The (110) facet of BeCo2Si (Fm-3m) (9.4 Å slab) was studied in DFT (LDA), where its density of states within about 0.2 eV of the Fermi level equals 0.547 states/eV per atom. Within PBE+U, TiNbO4 (I-4m2) is found to have a density of states within about 0.2 eV of the Fermi level of 0.609 states/eV per atom and a largest spin moment on one atom of 0.000 μB. Within DFT-PBE, the (11-20) facet of RuIr (R-3m) (8.1 Å slab) is found to have a density of states within about 0.2 eV of the Fermi level of 1.347 states/eV per atom. Within DFT-PBEsol, the (111) facet of L12 TaCo3 (6.2 Å slab) is found to have a density of states within about 0.2 eV of the Fermi level of 1.749 states/eV per atom. Within DFT-PBEsol, the (001) facet of tetragonal CsO2 (17.9 Å slab) is found to have a density of states within about 0.2 eV of the Fermi level of 2.169 states/eV per atom. Within DFT-PBEsol, the (11-20) facet of Si2CGe (P3m1) (8.6 Å slab) is found to have a density of states within about 0.2 eV of the Fermi level of 0.187 states/eV per atom. Within DFT-PBEsol, the (100) facet of YCo2Ge2 (I4/mmm) (5.9 Å slab) is found to have a density of states within about 0.2 eV of the Fermi level of 0.916 states/eV per atom. TiNi2Al3 (P-3m1) was studied in DFT-PBE, where its density of states within about 0.2 eV of the Fermi level equals 0.825 states/eV per atom. Within DFT (LDA), the (0001) facet of Cu2HfP2 (P-3m1) (12.2 Å slab) is found to have a density of states within about 0.2 eV of the Fermi level of 0.173 states/eV per atom. The (0001) facet of In (P63/mmc) (19.4 Å slab) was studied in DFT-PBEsol, where its density of states within about 0.2 eV of the Fermi level equals 0.534 states/eV per atom. Within DFT (r2SCAN), the (11-20) facet of ZrTi2 (P-6m2) (4.7 Å slab) is found to have a density of states within about 0.2 eV of the Fermi level of 1.347 states/eV per atom. A 2D sheet of 1T-PtSe2 (P-3m1) (5-layer slab) was studied in DFT-PBE, where its density of states within about 0.2 eV of the Fermi level equals 0.197 states/eV per atom.